With r2SCAN meta-GGA, we obtain for an O atom (bonded to 4 In; 3.09 Å from the defect) at an O vacancy holding one H (charge +1; as H on metal; the missing O was bonded to 2 In and 2 Zn; nearest metals In at 1.9 Å, Zn at 2.0 Å, Zn at 2.4 Å, In at 2.6 Å and Ga at 3.5 Å) in amorphous In-Ga-Zn-O (In:Ga:Zn = 5:1:3) (remark: such values missed their lab check; a learned potential made the glass) a NQCC C_Q for ¹⁷O of 2.06 MHz and an EFG asymmetry parameter η of 0.65.

With r²SCAN+rVV10, we obtain for the band of the O-H stretch of hydrogen-bonded OH bonded to Si (the lower in wavenumber of 2 such; one mode per cell) at the reacting site before the step O-H* + SiMe3(NEt2) → O-SiMe2(NEt2)* + CH4 on amorphous SiO2 with a surface OH density of 4.1 nm⁻² (cell covering 1.5 square nanometres) (remark: not checked against measurements; one small patch, and a learned potential made the glass) an infrared intensity per cell for polarization perpendicular to the surface of 0.1 km/mol.

Calculations on the band of the antisymmetric C-H stretch of CH3 bonded to Ru and Si (2 modes per cell) at the reacting site before the step SiMe3* → SiMe2* + Me* (earlier: SiMe3(NMe2) dissociates at its bond to NMe2) on bare Ru(0001) surface (cell covering 1.0 square nanometres) with r²SCAN+rVV10 (remark: such values missed their lab check in r2SCAN+rVV10) yield a harmonic vibrational frequency (intensity-weighted average) of 3100 cm-1, an anharmonic frequency (Morse estimate) of 2939 cm-1 and a harmonic frequency with H replaced by D of 2298 cm-1.

With DFT (PBEsol), we obtain for H diffusion along the Σ3(112)[1-10] symmetric tilt GB in fcc Al (remark: the same calculation in r2SCAN missed its lab check) an energy penalty for substitutional occupancy by H relative to its most stable state there of 0.42 eV and an energy of the H interstitial relative to the lowest-energy H configuration there of 0.00 eV.

Calculations on the band of the bend of GeH bonded to three Si (2 modes per cell) at the reacting site after the step AsH3(g) → AsH2* + H* (at neighbouring atoms of two dimers in one row (bare Si and bare Ge)) on clean Si(001)-2×1 (2.4 nm² cell) with DFT (PBEsol) (remark: not checked against measurements; the product may have lower forms) yield an infrared intensity per cell for polarization perpendicular to the surface of 0.0 km/mol.

Calculations on an ordered alloy with Mn on 1 of 8 Ga sites in GaAs (space group F-43m) (neutral Ga7MnAs8 cell of symmetry F-43m, in shear on (111) along [11-2], other stresses relaxed) with r2SCAN meta-GGA yield a strain along the plane normal under 1.4% shear of 0.0 %, a strain along the plane normal under 3.5% shear of 0.0 %, a strain along the plane normal under 7% shear of 0.0 %, a strain along the plane normal under 10.5% shear of 0.0 %, a strain along the plane normal under 14% shear of -0.1 % and a strain along the plane normal under 17.5% shear of -0.1 %.

Calculations on Fe_4 cluster on TiN(111) with O at 100% of the next-layer N sites (most favorable adsorption geometry found, cluster unreacted with the surface) with r²SCAN+rVV10 (remark: this method missed its lab check; rests on an intact structure that is metastable against reacting with the surface; an idealized termination) yield an energy required to detach a single atom from the cluster onto the bare surface as an isolated adatom of 0.61 eV.

Calculations on an In atom (bonded to 5 O at 2.08 to 2.42 Å) in a-InZnO (In:Zn = 5:1) (quenched sample no. 3, free of defects) with r2SCAN meta-GGA (remark: such values missed their lab check, which had only other elements; a learned potential made the glass) yield a ¹¹⁵In quadrupolar coupling constant C_Q of -132 MHz and an EFG asymmetry parameter η of 0.75.